Simulation summary

orthorhombic PdAuSn<sub>8</sub> (space group C222, no. 21) by PET-OMAD-S (machine-learned potential) → Hill-averaged shear modulus G<sub>H</sub> 11.61 GPa, Hill Young's modulus E<sub>H</sub> 32.76 GPa
rhombohedral Hf<sub>3</sub>ZrW<sub>2</sub>N<sub>6</sub> (space group R3, no. 146) by SevenNet-0 (machine-learned potential) → Hill-averaged shear modulus G<sub>H</sub> 103.8 GPa, Hill Young's modulus E<sub>H</sub> 272.8 GPa, elastic stiffness c11 355.3 GPa, elastic stiffness c12 156.5 GPa, elastic stiffness c13 160.8 GPa, elastic stiffness c33 584.5 GPa
cubic ordered AuAl<sub>1.25</sub>Ga<sub>0.75</sub> (space group P-43m, no. 215) by SevenNet-l3i5 (machine-learned potential) → Hill-averaged shear modulus G<sub>H</sub> 12.18 GPa, Hill Young's modulus E<sub>H</sub> 34.91 GPa, highest Γ-point phonon frequency of the simulation cell 221.0 cm-1, mixing enthalpy with respect to Fm-3m AuGa<sub>2</sub> and Fm-3m AuAl<sub>2</sub> 0.978 meV atom⁻¹, Hill-averaged Poisson ratio 0.433, longitudinal acoustic velocity (polycrystalline average) 3.543 km/s
monoclinic HfZrNbN<sub>3</sub> (space group P2<sub>1</sub>/m, no. 11) by MACE-MPA-0 (machine-learned potential) → Hill-averaged shear modulus G<sub>H</sub> 112.6 GPa, Hill Young's modulus E<sub>H</sub> 295.9 GPa, Hill-averaged Poisson ratio 0.315, longitudinal acoustic velocity (polycrystalline average) 6.606 km/s, polycrystalline shear wave velocity 3.436 km/s, Debye temperature from elastic constants 503.6 K
trigonal AlIn<sub>3</sub>C<sub>2</sub>O<sub>2</sub> (space group P3m1, no. 156) by SevenNet-0 (machine-learned potential) → Hill-averaged shear modulus G<sub>H</sub> 17.34 GPa, Hill Young's modulus E<sub>H</sub> 49.59 GPa, elastic stiffness c11 151.3 GPa, elastic stiffness c12 137.9 GPa, elastic stiffness c13 82.61 GPa, elastic stiffness c33 162.9 GPa
orthorhombic In<sub>2</sub>Ga<sub>2</sub>As<sub>3</sub>N (space group Fmm2, no. 42) by PET-OMAD-S (machine-learned potential) → Hill-averaged shear modulus G<sub>H</sub> 35.65 GPa, Hill Young's modulus E<sub>H</sub> 92.00 GPa, highest Γ-point phonon frequency of the simulation cell 488.7 cm-1, mixing enthalpy with respect to P-4m2 InGaAs<sub>2</sub> and P-4m2 InGaN<sub>2</sub> 83.36 meV atom⁻¹
chalcopyrite BeSiAs<sub>2</sub> by DFT-PBE → Hill-averaged shear modulus G<sub>H</sub> 57.58 GPa, Hill Young's modulus E<sub>H</sub> 138.1 GPa, elastic stiffness c11 133.6 GPa, elastic stiffness c12 48.08 GPa, elastic stiffness c13 47.79 GPa, elastic stiffness c33 135.4 GPa
trigonal LaLuY<sub>2</sub>O<sub>6</sub> (space group P3m1, no. 156) by SevenNet-0 (machine-learned potential) → Hill-averaged shear modulus G<sub>H</sub> 27.28 GPa, Hill Young's modulus E<sub>H</sub> 76.59 GPa, elastic stiffness c11 207.9 GPa, elastic stiffness c12 140.7 GPa, elastic stiffness c13 94.60 GPa, elastic stiffness c33 152.8 GPa
rhombohedral CdMnSeTe (space group R3m, no. 160) by PET-OMat-S (machine-learned potential) (remark: not the ground state) → Hill-averaged shear modulus G<sub>H</sub> 12.21 GPa, Hill Young's modulus E<sub>H</sub> 33.27 GPa, elastic stiffness c11 61.78 GPa, elastic stiffness c12 34.12 GPa, elastic stiffness c13 26.93 GPa, elastic stiffness c33 63.09 GPa
Sn3S4Se2 (space group Cm) by PET-OMAD-S+D3(BJ) (machine-learned potential) → Hill-averaged shear modulus G<sub>H</sub> 23.72 GPa, Hill Young's modulus E<sub>H</sub> 60.12 GPa, Hill-averaged Poisson ratio 0.267
triclinic NbTa<sub>2</sub>TiO<sub>8</sub> (space group P-1, no. 2) by MACE-MPA-0 (machine-learned potential) → Hill-averaged shear modulus G<sub>H</sub> 75.05 GPa, Hill Young's modulus E<sub>H</sub> 201.5 GPa, highest Γ-point phonon frequency of the simulation cell 659.9 cm-1, Hill-averaged Poisson ratio 0.343, longitudinal acoustic velocity (polycrystalline average) 6.515 km/s, polycrystalline shear wave velocity 3.188 km/s
orthorhombic PdPt<sub>2</sub>Au<sub>2</sub>Ag (space group Amm2, no. 38) by EAM (force field) → Hill-averaged shear modulus G<sub>H</sub> 41.35 GPa, Hill Young's modulus E<sub>H</sub> 115.3 GPa, highest Γ-point phonon frequency of the simulation cell 178.7 cm-1, mixing enthalpy with respect to Amm2 Pt<sub>3</sub>Au<sub>2</sub>Ag and Amm2 Pd<sub>3</sub>Au<sub>2</sub>Ag -2.889 meV atom⁻¹
cubic ZnTe by DFT-r2SCAN → Hill-averaged shear modulus G<sub>H</sub> 25.25 GPa, Hill Young's modulus E<sub>H</sub> 64.82 GPa, elastic stiffness c11 71.76 GPa, elastic stiffness c12 38.96 GPa, elastic stiffness c44 33.72 GPa, Hill-averaged Poisson ratio 0.283; vs observed: shear modulus = 23 GPa (polycrystal, 298 K), Young's modulus = 61 GPa (literature aggregate value), C11 = 72.2 GPa (cubic), C12 = 40.7 GPa (300 K), C44 = 31.2 GPa (cubic), Poisson's ratio = 0.3
rhombohedral Be<sub>3</sub>ZnSTe<sub>3</sub> (space group R3m, no. 160) by RPBE (remark: doubtful) → Hill-averaged shear modulus G<sub>H</sub> 36.28 GPa, Hill Young's modulus E<sub>H</sub> 95.01 GPa, elastic stiffness c11 137.2 GPa, elastic stiffness c12 58.89 GPa, elastic stiffness c13 52.11 GPa, elastic stiffness c33 147.3 GPa
monoclinic Sc<sub>2</sub>AlN<sub>3</sub> (space group C2/c, no. 15) by PET-OMat-S (machine-learned potential) → Hill-averaged shear modulus G<sub>H</sub> 148.4 GPa, Hill Young's modulus E<sub>H</sub> 359.7 GPa, Hill-averaged Poisson ratio 0.212, longitudinal acoustic velocity (polycrystalline average) 9.899 km/s, polycrystalline shear wave velocity 5.985 km/s, Debye temperature from elastic constants 896.2 K
triclinic Hf<sub>2</sub>ZrSi<sub>3</sub>N<sub>8</sub> (space group P1, no. 1) by PET-OMat-S (machine-learned potential) → Hill-averaged shear modulus G<sub>H</sub> 76.03 GPa, Hill Young's modulus E<sub>H</sub> 196.5 GPa, highest Γ-point phonon frequency of the simulation cell 897.4 cm-1, mixing enthalpy with respect to R3 Hf<sub>3</sub>Si<sub>3</sub>N<sub>8</sub> and R3 Zr<sub>3</sub>Si<sub>3</sub>N<sub>8</sub> 0.228 meV atom⁻¹, Hill-averaged Poisson ratio 0.292, longitudinal acoustic velocity (polycrystalline average) 6.351 km/s
rhombohedral Zn<sub>2</sub>SnGeO<sub>6</sub> (space group R3, no. 146) by DFT (LDA) → Hill-averaged shear modulus G<sub>H</sub> 54.63 GPa, Hill Young's modulus E<sub>H</sub> 149.3 GPa, elastic stiffness c11 346.8 GPa, elastic stiffness c12 169.8 GPa
cubic Te (space group Pm-3m, no. 221) by SevenNet-l3i5 (machine-learned potential) → Hill-averaged shear modulus G<sub>H</sub> 7.10 GPa, Hill Young's modulus E<sub>H</sub> 20.28 GPa, elastic stiffness c11 73.74 GPa, elastic stiffness c12 32.81 GPa, elastic stiffness c44 2.83 GPa, Hill-averaged Poisson ratio 0.427; vs observed: Te (A8, P3121): shear modulus = 16.7 GPa; Te (P3121): Young's modulus = 41 GPa; Te (hexagonal, P3121): Poisson's ratio = 0.33
rhombohedral Au<sub>6</sub>SbAsS<sub>6</sub> (space group R3, no. 146) by SevenNet-l3i5 (machine-learned potential) → Hill-averaged shear modulus G<sub>H</sub> 7.90 GPa, Hill Young's modulus E<sub>H</sub> 20.74 GPa, highest Γ-point phonon frequency of the simulation cell 340.2 cm-1, mixing enthalpy with respect to R3c Au<sub>3</sub>AsS<sub>3</sub> and R3c Au<sub>3</sub>SbS<sub>3</sub> 2.447 meV atom⁻¹, Hill-averaged Poisson ratio 0.313, longitudinal acoustic velocity (polycrystalline average) 1.919 km/s
monoclinic YScAl<sub>3</sub>N<sub>5</sub> (space group Cm, no. 8) by PET-OMat-S (machine-learned potential) → Hill-averaged shear modulus G<sub>H</sub> 116.9 GPa, Hill Young's modulus E<sub>H</sub> 289.0 GPa, highest Γ-point phonon frequency of the simulation cell 708.0 cm-1, mixing enthalpy with respect to C2/m YSc<sub>4</sub>N<sub>5</sub> and C2/m YAl<sub>4</sub>N<sub>5</sub> 44.77 meV atom⁻¹
orthorhombic ordered Sn<sub>0.5</sub>Si<sub>0.5</sub>O<sub>2</sub> (space group C222<sub>1</sub>, no. 20) by DFT-PBEsol → Hill-averaged shear modulus G<sub>H</sub> 15.78 GPa, Hill Young's modulus E<sub>H</sub> 30.52 GPa, highest Γ-point phonon frequency of the simulation cell 1036 cm-1, longitudinal acoustic velocity (polycrystalline average) 2.918 km/s, polycrystalline shear wave velocity 2.096 km/s, Debye temperature from elastic constants 266.6 K
tetragonal Al<sub>4</sub>AsP<sub>3</sub>O<sub>16</sub> (space group I-4, no. 82) by MACE-MPA-0+D3(BJ) (machine-learned potential) → Hill-averaged shear modulus G<sub>H</sub> 20.40 GPa, Hill Young's modulus E<sub>H</sub> 45.24 GPa, elastic stiffness c11 38.12 GPa, elastic stiffness c12 -1.36 GPa, elastic stiffness c13 13.69 GPa, elastic stiffness c33 57.30 GPa
rhombohedral Pt<sub>3</sub>Pd<sub>2</sub> (space group R-3m, no. 166) by EAM (force field) → Hill-averaged shear modulus G<sub>H</sub> 63.88 GPa, Hill Young's modulus E<sub>H</sub> 177.6 GPa, elastic stiffness c11 378.2 GPa, elastic stiffness c12 232.7 GPa, elastic stiffness c13 212.7 GPa, elastic stiffness c33 356.7 GPa
cubic ordered Cs<sub>0.25</sub>Rb<sub>0.75</sub>F (space group Pm-3m, no. 221) by DFT-r2SCAN → Hill-averaged shear modulus G<sub>H</sub> 12.80 GPa, Hill Young's modulus E<sub>H</sub> 33.40 GPa, highest Γ-point phonon frequency of the simulation cell 196.2 cm-1, mixing enthalpy with respect to Fm-3m RbF and Fm-3m CsF 14.73 meV atom⁻¹, Hill-averaged Poisson ratio 0.305, longitudinal acoustic velocity (polycrystalline average) 3.350 km/s
orthorhombic ordered Mg<sub>0.25</sub>Zn<sub>0.75</sub>F<sub>2</sub> (space group Immm, no. 71) by DFT-PBEsol → Hill-averaged shear modulus G<sub>H</sub> 38.79 GPa, Hill Young's modulus E<sub>H</sub> 104.1 GPa, highest Γ-point phonon frequency of the simulation cell 509.5 cm-1, mixing enthalpy with respect to P42/mnm MgF<sub>2</sub> and P42/mnm ZnF<sub>2</sub> 1.447 meV atom⁻¹, Hill-averaged Poisson ratio 0.341, longitudinal acoustic velocity (polycrystalline average) 5.988 km/s
monoclinic Ta<sub>3</sub>Nb<sub>3</sub>C<sub>2</sub>N<sub>4</sub> (space group Cm, no. 8) by MACE-MPA-0 (machine-learned potential) → Hill-averaged shear modulus G<sub>H</sub> 153.4 GPa, Hill Young's modulus E<sub>H</sub> 397.2 GPa, Hill-averaged Poisson ratio 0.294
Ni5Ag2 (space group C2/m) by EAM (force field) → Hill-averaged shear modulus G<sub>H</sub> 33.44 GPa, Hill Young's modulus E<sub>H</sub> 91.85 GPa
orthorhombic ordered CdS<sub>0.2</sub>Se<sub>0.8</sub> (space group Imm2, no. 44) by Stillinger-Weber (force field) → Hill-averaged shear modulus G<sub>H</sub> 33.04 GPa, Hill Young's modulus E<sub>H</sub> 82.57 GPa, Hill-averaged Poisson ratio 0.250, longitudinal acoustic velocity (polycrystalline average) 4.213 km/s, polycrystalline shear wave velocity 2.434 km/s, Debye temperature from elastic constants 267.8 K
monoclinic CsK<sub>3</sub>Ag<sub>2</sub>Bi<sub>2</sub> (space group Pm, no. 6) by PET-OMat-S (machine-learned potential) → Hill-averaged shear modulus G<sub>H</sub> 5.56 GPa, Hill Young's modulus E<sub>H</sub> 14.69 GPa, highest Γ-point phonon frequency of the simulation cell 154.0 cm-1, mixing enthalpy with respect to Cmcm K<sub>2</sub>AgBi and Cmcm Cs<sub>2</sub>AgBi 11.32 meV atom⁻¹, Hill-averaged Poisson ratio 0.321, longitudinal acoustic velocity (polycrystalline average) 2.139 km/s
TaVN2 (space group Imm2) by MACE-MPA-0 (machine-learned potential) → Hill-averaged shear modulus G<sub>H</sub> 122.8 GPa, Hill Young's modulus E<sub>H</sub> 326.1 GPa
orthorhombic Hf<sub>2</sub>CSi (space group Imm2, no. 44) by SevenNet-0 (machine-learned potential) → Hill-averaged shear modulus G<sub>H</sub> 61.77 GPa, Hill Young's modulus E<sub>H</sub> 162.8 GPa, Hill-averaged Poisson ratio 0.318, longitudinal acoustic velocity (polycrystalline average) 4.535 km/s, polycrystalline shear wave velocity 2.345 km/s, Debye temperature from elastic constants 319.2 K
MgGe2O5 (space group P-1) by rigid-ion Morse (force field) → Hill-averaged shear modulus G<sub>H</sub> 62.65 GPa, Hill Young's modulus E<sub>H</sub> 153.6 GPa, highest Γ-point phonon frequency of the simulation cell 925.2 cm-1, Hill-averaged Poisson ratio 0.226, longitudinal acoustic velocity (polycrystalline average) 5.992 km/s, polycrystalline shear wave velocity 3.565 km/s